Simulation summary

With N12, we obtain for MgAg2SiTe4 (I-42m) (-0.5% uniaxial strain along [110]) a V/N of 30.6 A^3/atom.
With SevenNet-0 (machine-learned potential), we obtain for Ga2IrBa (R-3m) a lowest ω_opt(Γ) (< 0 if imaginary) of 48.62 cm⁻¹.
Calculations on Cd3HgSSe3 (Pm) with PET-OMAD-S (machine-learned potential) yield a bulk modulus K of 53 GPa.
With GFN1-xTB (tight binding), we obtain for hcp ruthenium (P63/mmc) (-0.8% biaxial strain in the (0001) plane) an E(ε) − E(0) of 2.711 meV/atom and an average in-plane normal stress (+ tensile, − compressive) of -4.052 GPa.
Calculations on Sn3U (P4/mmm) (+3% biaxial strain in the (110) plane) with GGA-PBEsol yield a density of states within about 0.4 eV of the Fermi energy of 1.698 states/eV per atom, an E(ε) − E(0) of 20.92 meV/atom and an average in-plane normal stress (+ tensile, − compressive) of 4.413 GPa.
Calculations on Hf5Bi2N3 (R-3m) (on the lattice of Hf5In2N3) with vdW-DF2 yield a density of states within about 0.2 eV of the Fermi energy of 0.479 states/eV per atom.
Calculations on Ni5Al (P4/mmm) with GGA-PBEsol (remark: doubtful: the cell is unstable against strain in DFT) yield a stiffness matrix element C11 of 180.8 GPa, a stiffness matrix element C12 of 240.3 GPa, a stiffness matrix element C13 of 182.4 GPa, a stiffness matrix element C33 of 274.5 GPa and a stiffness matrix element C44 of 141.3 GPa.
With vdW-DF-cx, we obtain for GaKSiS4 (I-4) an electron effective mass m* of 1.62 m_0.
Calculations on Cu3V (P63/mmc) with WC yield a density of states within about 0.2 eV of the Fermi energy of 0.916 states/eV per atom and a maximum spin magnetic moment on a single atom of 1.692 μB.
With PET-OMAD-S (machine-learned potential), we obtain for Sc8C4S2TeSe (Imm2) a formation enthalpy of -1.24 eV/atom.
With rev-vdW-DF2, we obtain for ReMo3S6Te2 (Cm) (at 4 GPa) a density of states within about 0.4 eV of the Fermi energy of 0.256 states/eV per atom.
With LMBJ, we obtain for alpha-boron (R-3m) (+1.6% biaxial strain in the (11-20) plane) a computed bandgap energy of 1.60 eV. Experiment gives unstrained B (phase not stated) a band gap of 1.45 eV.
Calculations on MgTaOs2 (P4/mmm) with GGA-PBEsol yield a stiffness matrix element C13 of 144.6 GPa, a stiffness matrix element C33 of 283.2 GPa, a stiffness matrix element C44 of 105.4 GPa, a Poisson's ratio (Voigt–Reuss–Hill average) of 0.287, a longitudinal wave speed cL in a polycrystal of 4.742 km s⁻¹ and a shear sound speed (polycrystalline) of 2.592 km s⁻¹.
Calculations on bromoform (CHBr3) (P63) (at 4.5 GPa) with r²SCAN+D3(BJ) yield a lowest ω_opt(Γ) (< 0 if imaginary) of 61.30 cm⁻¹.
With GGA-PBEsol, we obtain for Ge5SSe2Te2 (R-3m) (at 1 GPa) a V/N of 22.3 A^3/atom.
Calculations on GaHgCl4 (P-1) with HSE06+D3 yield a longest Hg–neighbour distance in the first coordination sphere of 2.574 angstrom.